La3ScGe2 (space group Immm) was studied in DFT (r2SCAN), where its states at the Fermi level equals 0.73 per eV per atom.
NiPdZnGa (space group P4mm) was studied in DFT (r2SCAN), where its mean Bader basin volume (Ni) equals 12.3 Å³, its mean Bader basin volume (Pd) equals 16.4 Å³, its mean Bader basin volume (Zn) equals 11.5 Å³ and its mean Bader basin volume (Ga) equals 11.6 Å³.
Within DFT (r2SCAN), tetragonal MoO3 (space group P4/nmm) is found to have a mean electron mass of 0.25 electron masses.
Within DFT (r2SCAN), tetragonal La2CuAu4Ga3 (space group P-4m2) is found to have a bulk modulus of 102 GPa.
Within DFT (r2SCAN), cubic AlCr2S4 (space group Fd-3m) (remark: metallic, and in good metals electrons carry most of the heat) is found to have a bulk over shear modulus of 2.37, a longitudinal sound speed of 6.38 km/s, a transverse sound speed of 3.31 km/s, a mean sound speed of 3.71 km/s, a Debye temperature of 421 K and a minimum lattice thermal conductivity of 1.1 W/(m K).
cubic Ba2HoReO6 (space group Fm-3m) was studied in DFT (r2SCAN), where its interband ε2 (0.5 eV) equals 0.51, its interband ε2 (0.75 eV) equals 0.03, its interband ε2 (1 eV) equals 0.04, its interband ε2 (1.25 eV) equals 2.8, its interband ε2 (1.5 eV) equals 7.3 and its interband ε2 (2 eV) equals 0.02.
Within DFT (r2SCAN), cubic Dy4CoCd (space group F-43m) is found to have a reflectance (450 nm) of 60 %, a reflectance (550 nm) of 54 %, a reflectance (633 nm) of 52 % and a reflectance (650 nm) of 53 %.
hexagonal Ba3In2Ga3 (space group P6_3/mmc) was studied in DFT (r2SCAN), where its reflectance (450 nm) equals 53 %, its reflectance (550 nm) equals 56 %, its reflectance (633 nm) equals 51 % and its reflectance (650 nm) equals 51 %.
monoclinic Ba2CaBi2CuF14 (space group C2/c) was studied in DFT (r2SCAN), where its nearest neighbours (Cu–F) equals 1.89 Å, its nearest neighbours (Bi–F) equals 2.18 Å, its nearest neighbours (Ca–F) equals 2.23 Å and its nearest neighbours (Ba–F) equals 2.59 Å.
Within DFT (r2SCAN), Ca2MgScSe4 (space group P2/m) is found to have a quadrupole coupling size (Sc) of 3.29 MHz and a highest NQR line (Sc) of 0.677 MHz.
Within DFT (r2SCAN), hexagonal Zr10Ga3Sb3 (space group P-62m) is found to have an electrons per atom (filled shells, Zr 4d) of 3.1, a band centre from the Fermi level (filled shells, Zr 4d) of -1.77 eV, an electrons per atom (filled shells, Ga 4s) of 1.2, a band centre from the Fermi level (filled shells, Ga 4s) of -6.50 eV, an electrons per atom (filled shells, Ga 4p) of 2.5 and a band centre from the Fermi level (filled shells, Ga 4p) of -2.03 eV.
Ba3CaSn2O6 (space group P-3m1) was studied in DFT (r2SCAN), where its gap slope with pressure equals -3.7 meV/GPa, its calculated gap slope with log volume equals 0.25 eV, its calculated least direct gap slope with log volume equals 0.59 eV and its hydrostatic bulk modulus equals 67.2 GPa.
orthorhombic BaZnGeSe4 (space group Ama2) was studied in r2SCAN+rVV10, where its electron density of states mass equals 0.42 m_e, its effective density of conduction states at 300 K equals 6.8e+18 per cm³, its distance to the next conduction band equals 0.86 eV, its hole mass equals 1.1 m_e, its hole density of states mass equals 2.4 m_e and its effective density of valence states at 300 K equals 9.6e+19 per cm³.
NaAg(CN)2 (space group C2/c) was studied in DFT (r2SCAN), where its distance to the next valence band equals 0.00 eV.
AgZr2(PO4)3 (space group R-3c) was studied in r2SCAN shifted to the HSE06 gap, where its onset of direct absorption at 1 per μm equals 5.94 eV, its calculated onset above band gap equals 0.13 eV, its onset of direct absorption at 10 per μm equals 6.67 eV, its direct absorption at 589 nm equals 0.00 per μm and its efficiency of an ideal solar cell 0.5 μm thick by direct absorption equals 0.0 %.
cubic TaNb6Pd (space group Pm-3) was studied in DFT (r2SCAN), where its permittivity at 633 nm (ε1) equals -12 and its permittivity at 633 nm (ε2) equals 34.